At the HSE06 on r²SCAN geometries level, an O atom (of a hydroxyl; neighbours Zn at 2.01 Å (which has 4 O), Zn at 2.03 Å (3 O), Zn at 2.06 Å (4 O); H at 0.980 Å; 0.98 Å from the defect) at interstitial H (charge -1; as a hydroxyl; nearest metals Zn at 2.4 Å, Zn at 2.5 Å, Zn at 2.5 Å, Zn at 2.6 Å and Ga at 2.8 Å) in a-GaZnO (Ga:Zn = 1:5) (remark: such values missed their lab check; a learned potential made the glass; metals trap two of the electrons, and in HSE06 such forms are almost never as stable as charge +1; includes a lasting rearrangement of the glass) shows a quadrupole coupling C_Q of ¹⁷O of -5.15 MHz and a field-gradient asymmetry η of 0.11.
At the r²SCAN+rVV10 level, a bilayer of boron phosphide on WSSe (S-W-Se from the bottom) sliding from AbA Bc to AbA Ca stacking (sites lettered from the bottom, anions in capitals, strained to a common lattice) (remark: not checked against measurements) shows a lattice constant of 3.217 Å, a biaxial strain of the WSSe (S-W-Se from the bottom) layer of -0.62 %, a magnitude of the electrostatic potential step across a lone WSSe layer on this lattice of 0.722 V, a biaxial strain of the boron phosphide layer of 0.56 % and an interlayer binding energy (in AbA Bc stacking) of 20.20 meV/Å².
According to rev-vdW-DF2, the band of the bend of OH bonded to two Al (the lower in wavenumber of 2 such; 2 modes per cell) at the reacting site before the step O-H* + Ru(EtCp)2 → O-Ru(EtCp)* + EtCpH on hydroxylated α-Al2O3(0001) (15.3 bridging OH/nm²) (1.4 nm² supercell) (remark: such values missed their lab check in r2SCAN+rVV10; less sure, as it couples to atoms that were held) has a harmonic wavenumber (intensity-weighted mean) of 773 cm-1.
According to harmonic transition-state theory on RPBE//rev-vdW-DF2, the bond scission H2O(a) → OH(a) + H(a) on Mo(321) with an ethylbenzene adlayer of 1.2 molecules/nm² (1.67 nm² cell, PhEt: ethylbenzene) has a log10 of the forward rate constant in s⁻¹ (200 °C) of 7.6, a log10 of the forward rate constant in s⁻¹ (300 °C) of 8.6, a log10 of the forward rate constant in s⁻¹ (400 °C) of 9.2 and a log10 of the backward rate constant in s⁻¹ (300 °C, per site at unit coverages) of -6.8.
At the DD-r²SCAN level, the hydrogen-vacancy pair (H_i–V_O) in m-HfO2 (3-coordinate O site, mean O–Hf bond length 2.08 Å, spin-only moments 0 μB (charge +3) and 1 μB (charge +2)) (remark: one charge is never the lowest (negative U); the pair isn't bound at some charges; the host also self-traps holes; such barriers missed their lab check, and real ones can be far lower) shows a classical capture barrier from the configuration-coordinate curves (hole capture at charge +2) of 1.61 eV and a Marcus capture barrier (hole capture at charge +2) of 1.34 eV.
According to PBEsol on HSE06 geometries, the nickel-sulfur pair (Ni_i–S_Si) in c-Si (charge +1, spin 1/2, about C1 symmetry, nucleus: Si with 4 Si at 2.34 to 2.36 Å, 7.01 Å from the atom with the most spin) has a net spin on the atom (in its Voronoi cell) of 0.007 electrons.
At the PBE0-D3(BJ)//ωB97X-D3(BJ) level, the gas-phase dissociative ionization e⁻ + PH(NEtMe)2 → P(NEtMe)2⁺ + H + 2 e⁻ (remark: not checked against measurements) shows a thermochemical threshold energy at 0 K of 8.49 eV.
According to r2SCAN meta-GGA, an O atom (bonded to 3 In and 1 Ga at 1.90 to 2.35 Å) in a-InGaO (In:Ga = 2:1) (defect-free, melt-quenched sample 4) (remark: such values missed their lab check; a learned potential made the glass) has a quadrupole coupling C_Q of ¹⁷O of -2.41 MHz and a field-gradient asymmetry η of 0.81.
According to ωB97X-D3(BJ), the transition state of the gas-phase protolysis TaCp(CO)4 + HI → TaI(CO)4 + CpH (along the singlet reaction coordinate) has a H-C distance (forming bond) of 1.22 Å and a H-C Mayer bond order (forming bond) of 0.59.
According to r²SCAN ΔSCF on r²SCAN+rVV10 geometries, an O atom (bonded to C, and to Si and Ti of the surface) of intact adsorbed HCHO on clean C54-TiSi2(001) (coverage = 0.64/nm2) (remark: its lab check passed, but had no case like this; the thin slab distorts; the surface is metastable, as it has a lower form) has a core-level O 1s binding energy (from the Fermi level, calibrated to one measured line) of 531.96 eV.
At the ωB97M-V//ωB97X-D3(BJ) level, the gas-phase dissociative ionization e⁻ + PCl2(NiPr2) → PCl(NiPr2) + Cl⁺ + 2 e⁻ (remark: not checked against measurements) shows a thermochemical threshold energy at 0 K of 16.57 eV.
According to harmonic transition-state theory on r²SCAN+rVV10//rev-vdW-DF2, Ru(cyclo[CCHCHCHCH])* → Ru* + cyclo[CCHCHCHCH]* on Al/Ru-terminated RuAl(110) (remark: the same calculation in rev-vdW-DF2 missed its lab check on barriers; an adsorbate's ring lies on the surface, and has nearly left its metal; no saddle, and the path may rise further; the slab's lower magnetic state isn't used) has a log10 of the forward rate constant in s⁻¹ (200 °C) of -4.2, a log10 of the forward rate constant in s⁻¹ (300 °C) of -1.1 and a log10 of the forward rate constant in s⁻¹ (400 °C) of 1.0.
At the HSE06-D3(BJ) level, the band of the O-H stretch of OH bonded to Si (one mode per cell) at the reacting site after the step O-H* + SiMe3(NMe2) → O-SiMe3* + HNMe2 on (101)-oriented alpha-cristobalite SiO2 with 4.9 Q3 Si-OH surface sites per nm² (1.6 nm² supercell) (remark: not checked against measurements; the product may have lower forms) shows an infrared intensity (per cell, field normal to the surface) of 20 km/mol.
At the r2SCAN meta-GGA level, Cr solute atom at an Re lattice site near the I2 SF on (0001) of Re (P6_3/mmc, hexagonal) (remark: not checked against measurements) shows a segregation energy (on the site nearest the fault plane, negative if bound) of -0.144 eV.
According to r²SCAN-D4/SMD//B3LYP-D4, the Si(NH2)3-NH2 + H3PO4 reaction in water (Si–N bond breaking, silicon nitride cluster model) (with 4 extra explicit water molecules and 1 M etchant, via an associative route) (remark: this method missed its lab check; in ωB97M-V/SMD it lies below a neighboring minimum, so is no barrier from that side) has a Gibbs energy of the third transition state relative to the separated reactants (H transfer, 25 °C) of -89.3 kJ/mol.
According to HSE06 hybrid DFT, the vacancy-gallium pair (VIn–GaIn) in c-In2O3 (6-fold O-coordinated In site (mean distance 2.19 Å) and 6-fold O-coordinated In site (mean distance 2.19 Å), total magnetic moment 2 μB for q = +1 and 1 μB for q = 0) (remark: the same atoms are lower as another defect; the carrier changes its orbital on the way; the host also self-traps holes; such barriers missed their lab check, and real ones can be far lower) has a Marcus capture barrier (hole capture at charge 0) of 0.00 eV.